Calculated properties

Task: estimate the PBEsol ΔSCF on r²SCAN+rVV10 geometries result for a surface Zr atom (bonded to 6 O, and to I of the adsorbate; 1.4 Å below the adsorbate-free surface's top heavy atom; one of 4 alike) beside reacted TiI4 (split into I3Ti (on O and Zr) and I (on Zr)) on clean monoclinic ZrO₂(-111) surface (coverage 0.75 per nm²) (remark: its lab check passed, but had no case like this; other products may be lower; less sure for a transition metal in a compound).
Answer: ΔEB(Zr 3d5/2) relative to the substrate line 0.02 eV

Q: What does HSE06 ΔSCF on r²SCAN+rVV10 geometries give for a Zr atom (bonded to 4 Cl, and to 3 O of the surface) of intact adsorbed ZrCl4 on bare TiO₂ anatase (101) surface (coverage 0.86 per nm²) (remark: not checked against measurements; less sure for a transition metal in a compound)?
A: The Zr 3d5/2 core-level shift with respect to Zr bound to 4 Cl atoms in gaseous ZrCl₄ is -1.66 eV.

Task: estimate the PBEsol ΔSCF on r²SCAN+rVV10 geometries result for a Zr atom (bonded to 4 N, and to O of the surface) of intact adsorbed Zr(NMe2)4 on amorphous Al₂O₃ with 7.2 OH groups/nm² (coverage 0.45 per nm²) (remark: not checked against measurements; one small patch, and a learned potential made the glass; the surface is metastable, as it has a lower form; at best metastable, as a reacted form is lower; less sure for a transition metal in a compound).
Answer: Zr 3d5/2 binding energy shift referenced to Zr bonded to 4 N in gas-phase tetrakis(dimethylamido)zirconium 0.58 eV

Q: What does r²SCAN ΔSCF on r²SCAN+rVV10 geometries give for a Zr atom (in C6H18N3Zr; bonded to 3 N, and to 2 O of the surface) of the adsorbed product of the step O-Zr(NEtMe)3* + NH3 → O-Zr(NH2)(NEtMe)2* + HNEtMe (earlier: Zr(NEtMe)4 binds at O-H and loses NEtMe as HNEtMe) on silanol-terminated SiO₂ (α-cristobalite, (101) face) with 4.9 single ≡Si–OH sites per nm² (coverage 0.61 per nm²) (remark: not checked against measurements; the product may have lower forms; less sure for a transition metal in a compound)?
A: The core-level Zr 3d5/2 binding-energy shift (relative to Zr bonded to 4 N in gaseous Zr(NEtMe)4) is 1.04 eV, the initial-state part of the Zr 3d5/2 shift (relative to Zr bonded to 4 N in gaseous Zr(NEtMe)4) is 1.29 eV and the final-state (screening) part of the Zr 3d5/2 shift (relative to Zr bonded to 4 N in gaseous Zr(NEtMe)4) is -0.25 eV.

Q: What does HSE06 ΔSCF on r²SCAN+rVV10 geometries give for a Zr atom (in C4H13N2OZr; bonded to O and 2 N, and to 2 O of the surface) of the adsorbed product of the step O-Zr(NMe2)3* + H2O → O-Zr(NMe2)2(OH)* + HNMe2 (earlier: Zr(NMe2)4 binds at O-H and loses NMe2 as HNMe2) on amorphous InGaZnO4 with 6.9 OH per nm² (coverage 0.86 per nm²) (remark: not checked against measurements; one small patch, and a learned potential made the glass; the surface is metastable, as it has a lower form; the product may have lower forms; less sure for a transition metal in a compound)?
A: The Zr 3d5/2 binding energy shift referenced to Zr bonded to 4 N in gas-phase tetrakis(dimethylamido)zirconium is 0.74 eV.

Task: estimate the HSE06 ΔSCF on r²SCAN+rVV10 geometries result for a Zr atom (bonded to 4 Cl, and to 2 Ge of the surface) of intact adsorbed ZrCl4 on bare Si0.5Ge0.5(100), with buckled dimers (p(2×2)) (coverage 0.82 per nm²) (remark: not checked against measurements; one random arrangement of the alloy; less sure, as electrons probably drifted into a level that the hole pulls down; less sure for a transition metal in a compound).
Answer: Zr 3d5/2 core-level shift with respect to Zr bound to 4 Cl atoms in gaseous ZrCl₄ -2.74 eV

Q: What does r²SCAN ΔSCF on r²SCAN+rVV10 geometries give for a Zr atom (in Cl3Zr; bonded to 3 Cl, and to 2 F of the surface) of reacted ZrCl4 (split into Cl3FZr (with F from the slab, on F) and Cl (on Si)) on F–Si(111) (one Si–F bond per top-layer atom) (coverage 0.87 per nm²) (remark: not checked against measurements; an idealized termination; other products may be lower; less sure, as electrons probably drifted into a level that the hole pulls down; less sure for a transition metal in a compound)?
A: The Zr 3d5/2 core-level shift with respect to Zr bound to 4 Cl atoms in gaseous ZrCl₄ is -0.58 eV and the screening term in ΔEB(Zr 3d5/2) relative to Zr bound to 4 Cl in ZrCl₄(g) is -1.03 eV.